[optB88-vdW//rev-vdW-DF2] CH3CH(CH3)OH adsorbed on Mo(110) already carrying 1.7 C6H6 adsorbates per square nanometre, cell cross-section 1.75 nm^2 (remark: the same calculation in rev-vdW-DF2 missed its lab check on clean surfaces; the clean surface's cell may differ in width): change in adsorbate binding energy from the clean surface (positive = weakened, negative = strengthened) = 0.16 eV
[r²SCAN+rVV10//rev-vdW-DF2] Ru(Me-amd)2(CO)2 adsorbed on Ru(10-15) precovered with 10.6 B per nm², 1.69 nm² cell, Me-amd: N,N'-dimethylacetamidinate (remark: the same calculation in rev-vdW-DF2 missed its lab check on clean surfaces; the surface itself rearranges; a bond is so stretched that an adsorbate may be little more than its pieces; an adsorbed state may be short-lived; the search may have missed a lower arrangement of the layer; the clean surface was searched harder than the layer; it binds differently on the clean surface): change in adsorbate binding energy from the clean surface (positive = weakened, negative = strengthened) = 2.70 eV
[rev-vdW-DF2] NO(ads) on Rh(111) (1.9 CH3C5H4/nm² preadsorbed), cell cross-section 1.57 nm^2 (remark: this method missed its lab check on clean surfaces; the clean surface's cell may differ in width): change in adsorbate binding energy from the clean surface (positive = weakened, negative = strengthened) = -0.10 eV
[RPBE//rev-vdW-DF2] CH2CH2I on Ir(111) in the presence of preadsorbed EtCp (1.9 ligands/nm²), cell cross-section 1.61 nm^2 (remark: the same calculation in rev-vdW-DF2 missed its lab check on clean surfaces; the clean surface's cell may differ in width): change in adsorbate binding energy from the clean surface (positive = weakened, negative = strengthened) = 0.29 eV